Calculated properties

Formula  Symmetry  Case  Method  Result
MgCdF4  Cmmm  +1% biaxial strain in the (001) plane, other dimensions held  PBEsol  mean nearest-neighbour distance 2.050 Å; shortest Cd nearest-neighbour distance 2.228 Å; maximum distance from Cd to its first-shell neighbors 2.255 Å
Zr2PbBaO6  P4/mmm  -  PBEsol  G_Hill 87.43 GPa; E_VRH 223.2 GPa; c11 320.7 GPa; c12 91.56 GPa; c13 87.04 GPa
PbSn4SeTe4  I4/mmm  +2% biaxial strain in the (001) plane  PBEsol  relative change in the (001) interplanar spacing -0.187 %
TiHfBiLiO6  F-43m  under 3 GPa  r2SCAN  V/N 12 Å³/atom